Simulation summary

With transition-state theory on optB88-vdW//r²SCAN+rVV10 (no better than guessing on published processes), we obtain for the initial uptake of tetrakis(dimethylamido)molybdenum after the inhibitor butanethiol (100 Pa; a full layer wherever it stays) on bare TiN(100) versus amorphous SiO2 with 4.1 OH per nm² (precursor pressure of 10 Pa) (remark: r2SCAN+rVV10 missed its lab check on sticking probabilities; first steps on ideal surfaces, not a film's selectivity; one patch of a glass that a learned potential made; the slab has a lower form; this approach missed its lab check on selectivity; uptake on SiO2 may be too high; uptake on TiN(100) may be too low) a log₁₀(r(TiN(100))/r(SiO2)), T = 150 °C of -78.4, a log₁₀(r(TiN(100))/r(SiO2)), T = 250 °C of -65.5 and a log₁₀(r(TiN(100))/r(SiO2)), T = 350 °C of -56.6.